crystal & symmetry & system & method & remark & result \\
\hline
Al$_{2}$O$_{3}$ & R$\bar{3}$c & decohesion between adjacent (01$\bar{1}$1) planes, corundum-type structure, a corrugated cut whose sides interlock by 0.44 Å, with O outermost on both sides & HSE06 on r²SCAN geometries & not checked against measurements; may depend on the slab's thickness & work of cleavage into two relaxed (1×1) surfaces 4.27 J/m2 \\
the reaction HCOOH* → CHOH* + O* on Mo(321) precovered with 7.2 Cl per nm² & - & 1.11 nm² cell & harmonic transition-state theory on optB88-vdW//rev-vdW-DF2 & the same calculation in rev-vdW-DF2 missed its lab check on clean surfaces' barriers; the layer rearranges into a higher form than its reference, and a lower one may exist; any barrier to entering the layer is left out & log10 of the reactive sticking coefficient at 300 °C, neglecting site blocking by the layer 0.0 \\
Cu & Fm$\bar{3}$m & ordered alloy with Au substituting for 1 of 16 Cu atoms, neutral Cu$_{15}$Au cell, space group Im-3m & r2SCAN meta-GGA & - & average lattice constant a (per host unit cell) 3.617 Å \\
aqueous cleavage of the Si-O bond of Si(OH)F2-OH by F⁻ with NH4⁺ & - & reactants plus 3 explicit H2O, preformed etchant complex conc. 1 M, associative mechanism & ωB97M-V/SMD//B3LYP-D4 & this method missed its lab check & G(reactant complex) − G(separated reactants) at 25 °C 2.0 kJ mol⁻¹; Gibbs free energy of the first transition state (Si-F bond formation) relative to the separated reactants at 25 °C 19.4 kJ mol⁻¹; relative Gibbs energy of intermediate 1 (adduct, 25 °C, separated reactants = 0) -14.9 kJ mol⁻¹; second-intermediate free energy referenced to the free reactants (adduct, 25 °C) 35.7 kJ mol⁻¹; Gibbs energy ΔG at 25 °C of transition state 3 (silicon–oxygen bond cleavage accompanied by hydrogen transfer) referenced to infinitely separated reactants 40.6 kJ mol⁻¹; relative free energy of the product complex (PC) at 25 °C, with the sum of the isolated reactants set to zero 12.8 kJ mol⁻¹ \\
gas-phase protolysis MoHCp2F + HF → MoCp2F2 + H2 & - & - & ωB97M-V//ωB97X-D3(BJ) & - & Eckart tunneling correction factor for the highest transition state at 100 °C 1.3; Eckart tunneling correction factor for the highest transition state at 200 °C 1.2; Eckart tunneling correction factor for the highest transition state at 300 °C 1.1; Eckart tunneling correction factor for the highest transition state at 400 °C 1.1 \\
zinc blende GaP & - & complex of a vacant Ga site and an O atom occupying a P lattice site, charge -1, spin 1/2, about C1 symmetry, nucleus: P with 3 Ga at 2.32 to 2.36 Å, 3.44 Å from the atom with the most spin & HSE06 hybrid DFT & - & net spin within the atom's Voronoi cell 0.267 electrons; N$_{s}$↑ − N$_{s}$↓ in the atom's PAW sphere 0.024 electrons; p-orbital spin population in the atom's PAW sphere 0.142 electrons \\
clean ZrN(100) surface & - & ordered monolayer of the phosphonic acid C18H39O3P (R-PO(OH)2 → RPO3H* + ½ H2, R = octadecyl), grafting density 4.77 molecules/nm², 1 per simulation cell & optB88-vdW on rev-vdW-DF2 geometries & this kind of calculation missed its lab check; such changes were mostly too negative; noisy by about 0.05 eV & ΔWF upon coating 0.21 eV \\
2H-WSe$_{2}$ & - & complex of a Ta atom occupying a W lattice site and a N atom occupying a Se lattice site, 2H polytype, at the measured lattice, charge 0, Cs symmetry, local vibrational mode: the 3rd highest of 4 & HSE06 hybrid DFT & - & harmonic frequency ω 550 cm-1 \\
regular interfacial Si-N bond at polar 4H-SiC faces covered by nitrided SiO$_{2}$ & - & 0.3 Å into the amorphous SiO2 from interface 1, the Si face, (0001), of 4H-SiC against nitrided SiO2, total charge 0, reaction: Si-N + NH3 → Si-NH2 + H-N & r²SCAN+rVV10 & one path at one site in one model; not checked against measurements & reaction energy (negative = exothermic) 2.17 eV \\
ordered Hf$_{0.5}$Zr$_{0.5}$O$_{2}$ & P$\bar{1}$ & Au interstitial, chemically ordered alloy & G0W0 from r²SCAN + r²SCAN relaxation energies & a lower state may be missing; spin-orbit coupling matters here, and is left out; less sure for a partly filled d or f shell; the carriers may be the host's own; the host's gap may be too narrow; not converged with the cell's size; not checked against measurements & charge-state transition level (+/-) referenced to the VBM 3.79 eV \\
α-cristobalite SiO$_{2}$(101) surface with 4.9 single silanol groups per nm² & - & band of the Si-O stretch of OH bonded to Hf and Si (mixed with the torsion of OH bonded to Si; 2 modes per cell) at the reacting site before the step Hf-O-H* + GaMe3 → Hf-O-GaMe2* + CH4 (earlier: HfCl4 binds at O-H and loses Cl as HCl, then H2O replaces the grafted group's Cl with OH, releasing HCl (three times)), lateral cell size 1.6 nm² & r²SCAN+rVV10 & such values missed their lab check in r2SCAN+rVV10 & harmonic vibrational frequency (intensity-weighted average) 843 cm-1; harmonic vibrational frequency upon H-to-D isotopic substitution 731 cm-1 \\
OH adsorbed on Rh(211) precovered with 1.7 hfac per nm² & - & 1.78 nm² cell, hfac: hexafluoroacetylacetonate & r²SCAN+rVV10//rev-vdW-DF2 & the same calculation in rev-vdW-DF2 missed its lab check on clean surfaces; the layer has a lower arrangement that the search missed; the search may have missed a lower arrangement of the layer; the slab's lower magnetic state isn't used & formation energy (reference species: H$_{2}$O(g), H$_{2}$(g)) -0.70 eV \\
(In, F) co-doped anatase TiO$_{2}$ (1 In_Ti + 1 F_O in 16 f.u.) & - & lowest-energy arrangement identified, zero-stress relaxation, Pmm2, a ≤ b in the ideal anatase cell, single domain, 0 K, strain fixed (clamped) & GGA-PBEsol & the same calculation in r2SCAN+rVV10 missed its lab check; a very soft mode makes the permittivity uncertain along one axis; functionals disagree over twofold along one direction; the cell is polar, so this may be a frozen ferroelectric's response & isotropic average of the static dielectric tensor 88.2; zero-frequency relative permittivity along a 54.5; b-axis static dielectric constant 183; static dielectric tensor component ε$_{cc}$ 27.1 \\
CCHCHCHCCC* fragmentation step giving CCHCHCHC* + C2* on a RuAl(110) slab with an Al/Ru mixed termination & - & - & rev-vdW-DF2 & - & length of the breaking C-C bond at the TS 1.90 Å; magnitude of the imaginary vibrational wavenumber at the saddle point, slab kept rigid 405 cm-1; transition-state net Bader charge of the adsorbate -2.35 e; ZPE correction to the forward barrier -0.06 eV \\
indium gallium oxide (amorphous, 1 In per 2 Ga) & - & O atom (neighbours In at 2.04 Å (which has 4 O), In at 2.11 Å (4 O), In at 2.24 Å (6 O); 3.38 Å from the defect) at an O vacancy holding one H (charge 0; as H on metal; the missing O was bonded to 1 In and 2 Ga; nearest metals Ga at 1.8 Å, In at 2.2 Å, Ga at 2.3 Å, Ga at 3.3 Å and Ga at 3.7 Å) & r2SCAN meta-GGA & not checked against measurements; a learned potential made the glass; this form is never the stable one in HSE06 & one-third of the trace of the ¹⁷O hyperfine tensor -70.0 MHz; smallest-magnitude ¹⁷O A-tensor principal component -51.0 MHz; intermediate-magnitude principal value of the ¹⁷O hyperfine tensor -51.0 MHz; largest-magnitude principal value of the ¹⁷O hyperfine tensor -108 MHz \\
a shorted capacitor of polar (Pca21) Hf0.5Zr0.5O2 (111) between Ru(0001) electrodes & - & 6 cation planes thick, ordered alloy, hcp Ru strained to fit the film, abrupt single-domain model, polarization counted from cubic fluorite, with Hf in place of all the outermost cations at its top interface, polarized away from the top interface & TASK on r²SCAN+rVV10 geometries & not checked against measurements & ΔΦ$_{Bn}$ (top interface, vs. stoichiometric interface) -0.07 eV \\